DFT results

Task: estimate the r²SCAN+U result for åkermanite-type Sr2CoSi2O7.
Answer: mean phonon frequency ⟨ω⟩ for Sr atoms 131 cm^-1, mean phonon frequency ⟨ω⟩ for Co atoms 215 cm^-1, mean phonon frequency ⟨ω⟩ for Si atoms 588 cm^-1 and mean phonon frequency ⟨ω⟩ for O atoms 474 cm^-1

Task: estimate the r2SCAN result for rhombohedral calcium carbodiimide (R-3m, #166).
Answer: mean phonon frequency ⟨ω⟩ for Ca atoms 213 cm^-1, mean phonon frequency ⟨ω⟩ for C atoms 857 cm^-1 and mean phonon frequency ⟨ω⟩ for N atoms 564 cm^-1

Task: estimate the r2SCAN result for triclinic KNd(SO4)2 (P-1, #2).
Answer: mean phonon frequency ⟨ω⟩ for K atoms 135 cm^-1, mean phonon frequency ⟨ω⟩ for Nd atoms 126 cm^-1, mean phonon frequency ⟨ω⟩ for S atoms 688 cm^-1 and mean phonon frequency ⟨ω⟩ for O atoms 510 cm^-1

Task: estimate the r²SCAN+rVV10 result for La3AlO (Pm-3m).
Answer: mean phonon frequency ⟨ω⟩ for La atoms 97 cm^-1, mean phonon frequency ⟨ω⟩ for Al atoms 173 cm^-1 and mean phonon frequency ⟨ω⟩ for O atoms 345 cm^-1

Q: What does r²SCAN+rVV10 give for K2Hg3Ge2S8 (C2)?
A: The mean phonon frequency ⟨ω⟩ for K atoms is 109 cm^-1, the mean phonon frequency ⟨ω⟩ for Hg atoms is 67 cm^-1, the mean phonon frequency ⟨ω⟩ for Ge atoms is 211 cm^-1 and the mean phonon frequency ⟨ω⟩ for S atoms is 236 cm^-1.

Q: What does r2SCAN give for trigonal ThCu2P2 (P-3m1, #164)?
A: The mean phonon frequency ⟨ω⟩ for Th atoms is 104 cm^-1, the mean phonon frequency ⟨ω⟩ for Cu atoms is 121 cm^-1 and the mean phonon frequency ⟨ω⟩ for P atoms is 283 cm^-1.

Q: What does r²SCAN+U give for orthorhombic iron sesquioxide (Pna21, #33)?
A: The mean phonon frequency ⟨ω⟩ for Fe atoms is 252 cm^-1 and the mean phonon frequency ⟨ω⟩ for O atoms is 436 cm^-1.

Task: estimate the r2SCAN result for Sr2CuO2F2 (I4/mmm).
Answer: mean phonon frequency ⟨ω⟩ for Sr atoms 152 cm^-1, mean phonon frequency ⟨ω⟩ for Cu atoms 205 cm^-1, mean phonon frequency ⟨ω⟩ for O atoms 340 cm^-1 and mean phonon frequency ⟨ω⟩ for F atoms 264 cm^-1